Calculated properties

Formula  Space group  System  Functional  Remark  Result
zinc-blende magnesium telluride  -  -  a model fitted to full electron-phonon transport (PBEsol, on bands fitted to HSE06's, with spin-orbit coupling)  -  best power factor with holes, as a mean over directions, by a model fitted to full matrix elements 6.7 μW/(cm K²)
InGaTe3  Cc  -  a model fitted to full electron-phonon transport (PBEsol, on bands fitted to HSE06's, with spin-orbit coupling)  -  best power factor with holes, as a mean over directions, by a model fitted to full matrix elements 7.8 μW/(cm K²); best power factor with electrons, as a mean over directions, by a model fitted to full matrix elements 14 μW/(cm K²)
B1 calcium polonide  -  -  a model fitted to full electron-phonon transport (PBEsol, on bands fitted to HSE06's, with spin-orbit coupling)  -  best power factor with holes, as a mean over directions, by a model fitted to full matrix elements 7.0 μW/(cm K²)
Mg<sub>2</sub>ZnP<sub>2</sub>  P3m1  -  a model fitted to full electron-phonon transport (PBEsol, on bands fitted to HSE06's, with spin-orbit coupling)  -  best power factor with holes, as a mean over directions, by a model fitted to full matrix elements 5.8 μW/(cm K²)
Sr<sub>2</sub>GeSe<sub>2</sub>S<sub>2</sub>  Ama2  -  a model fitted to full electron-phonon transport (PBEsol, on bands fitted to HSE06's, with spin-orbit coupling)  -  best power factor with holes, as a mean over directions, by a model fitted to full matrix elements 3.9 μW/(cm K²); best power factor with electrons, as a mean over directions, by a model fitted to full matrix elements 2.4 μW/(cm K²)
rock-salt MgS  Fm-3m  carriers: holes  a model fitted to full electron-phonon transport (PBEsol, on bands fitted to HSE06's, with spin-orbit coupling)  -  best power factor with holes, as a mean over directions, by a model fitted to full matrix elements 7.3 μW/(cm K²)
zinc-blende BeS  F-43m  -  a model fitted to full electron-phonon transport (PBEsol, on bands fitted to HSE06's, with spin-orbit coupling)  -  best power factor with holes, as a mean over directions, by a model fitted to full matrix elements 28 μW/(cm K²)
CaMg5P4  P-3m1  -  a model fitted to full electron-phonon transport (PBEsol, on bands fitted to HSE06's)  -  best power factor with holes, as a mean over directions, by a model fitted to full matrix elements 4.3 μW/(cm K²); best power factor with electrons, as a mean over directions, by a model fitted to full matrix elements 16 μW/(cm K²)
BeCdSn<sub>2</sub>P<sub>4</sub>  I-4  -  a model fitted to full electron-phonon transport (PBEsol, on bands fitted to HSE06's, with spin-orbit coupling)  -  best power factor with holes, as a mean over directions, by a model fitted to full matrix elements 23 μW/(cm K²)
Cd<sub>2</sub>SiS<sub>4</sub>  I-4  carriers: both  a model fitted to full electron-phonon transport (PBEsol, on bands fitted to HSE06's, with spin-orbit coupling)  -  best power factor with holes, as a mean over directions, by a model fitted to full matrix elements 6.0 μW/(cm K²)
MgBeSn<sub>2</sub>P<sub>4</sub>  I-4  -  a model fitted to full electron-phonon transport (PBEsol, on bands fitted to HSE06's, with spin-orbit coupling)  -  best power factor with holes, as a mean over directions, by a model fitted to full matrix elements 20 μW/(cm K²)
ordered Cd<sub>0.75</sub>Zn<sub>0.25</sub>S  P-43m  carriers: holes  a model fitted to full electron-phonon transport (PBEsol, on bands fitted to HSE06's, with spin-orbit coupling)  -  best power factor with holes, as a mean over directions, by a model fitted to full matrix elements 11 μW/(cm K²)
ilmenite-type ZnGeO3  R-3  -  a model fitted to full electron-phonon transport (PBEsol, on bands fitted to HSE06's)  -  best power factor with holes, as a mean over directions, by a model fitted to full matrix elements 9.9 μW/(cm K²)
chalcopyrite zinc germanium phosphide  -  -  a model fitted to full electron-phonon transport (PBEsol, on bands fitted to HSE06's, with spin-orbit coupling)  -  best power factor with holes, as a mean over directions, by a model fitted to full matrix elements 24 μW/(cm K²)
ilmenite magnesium titanate  -  -  a model fitted to full electron-phonon transport (PBEsol, on bands fitted to HSE06's, with spin-orbit coupling)  -  best power factor with holes, as a mean over directions, by a model fitted to full matrix elements 11 μW/(cm K²)
ordered Mg<sub>0.5</sub>Hg<sub>0.5</sub>Te  I-42d  carriers: holes  a model fitted to full electron-phonon transport (PBEsol, on bands fitted to HSE06's, with spin-orbit coupling)  -  best power factor with holes, as a mean over directions, by a model fitted to full matrix elements 11 μW/(cm K²)
AgAl3As2Se2  P-4m2  -  a model fitted to full electron-phonon transport (PBEsol, on bands fitted to HSE06's, with spin-orbit coupling)  -  best power factor with holes, as a mean over directions, by a model fitted to full matrix elements 7.8 μW/(cm K²)
ordered AgGaSe<sub>0.5</sub>S<sub>1.5</sub>  C2  -  a model fitted to full electron-phonon transport (PBEsol, on bands fitted to HSE06's, with spin-orbit coupling)  not converged  best power factor with holes, as a mean over directions, by a model fitted to full matrix elements 7.0 μW/(cm K²)
CdSiAsP  Cc  carriers: holes  a model fitted to full electron-phonon transport (PBEsol, on bands fitted to HSE06's, with spin-orbit coupling)  -  best power factor with holes, as a mean over directions, by a model fitted to full matrix elements 13 μW/(cm K²)
Ge2S3  Pnma  -  a model fitted to full electron-phonon transport (PBEsol, on bands fitted to HSE06's)  -  best power factor with holes, as a mean over directions, by a model fitted to full matrix elements 5.3 μW/(cm K²)
MgAl<sub>2</sub>SiN<sub>4</sub>  I-42m  -  a model fitted to full electron-phonon transport (PBEsol, on bands fitted to HSE06's)  -  best power factor with holes, as a mean over directions, by a model fitted to full matrix elements 26 μW/(cm K²)
monoclinic Cs3ErTe3  C2/m, monoclinic  -  a model fitted to full electron-phonon transport (PBEsol, on bands fitted to HSE06's)  -  best power factor with holes, as a mean over directions, by a model fitted to full matrix elements 0.8 μW/(cm K²)
AgMg<sub>2</sub>InS<sub>4</sub>  Cm  -  a model fitted to full electron-phonon transport (PBEsol, on bands fitted to HSE06's, with spin-orbit coupling)  not converged  best power factor with holes, as a mean over directions, by a model fitted to full matrix elements 8.2 μW/(cm K²)
chalcopyrite NaPN2  I-42d  -  a model fitted to full electron-phonon transport (PBEsol, on bands fitted to HSE06's)  -  best power factor with holes, as a mean over directions, by a model fitted to full matrix elements 15 μW/(cm K²)